DFT results

At the RPBE level, P grain boundary diffusion along the Σ9 (221)[1$\bar{1}$0] symmetric tilt boundary in fcc Ir (remark: the same calculation in r2SCAN missed its lab check) shows a segregation energy relative to the most stable site in bulk Ir (negative = favourable) of -1.92 eV.